First-principles data

| Compound | Symmetry | Case | Method | Result |
|---|---|---|---|---|
| CuScSi | P63/mmc | ε_biax = +1.6% in the (0001) plane | r2SCAN-L | D(E) averaged from about 0.2 eV below to about 0.2 eV above EF 0.406 states/eV per atom; strain energy 4.557 meV per atom; half-trace of the in-plane stress tensor (compression negative) 3.689 GPa |
| AuTi3 | I4/mmm | - | r²SCAN | D(E) averaged from about 0.2 eV below to about 0.2 eV above EF 1.293 states/eV per atom; unscreened plasma energy averaged over polarisation directions 3.744 eV; intraband plasma frequency ωp (E ∥ ab) 4.149 eV; Drude plasma energy ħω_p along the c axis 2.761 eV; direction-averaged resistivity scaling figure of merit (ρ0λ) 9.630 10⁻¹⁶ Ω m²; bulk resistivity × MFP, basal plane 8.267 10⁻¹⁶ Ω m² |
| TaNbNi2 | P4/mmm | - | LDA | D(E) averaged from about 0.2 eV below to about 0.2 eV above EF 0.867 states/eV per atom |
| ordered Mg0.5Zn0.5Pt | P4/mmm | - | MS2 | D(E) averaged from about 0.2 eV below to about 0.2 eV above EF 0.239 states/eV per atom |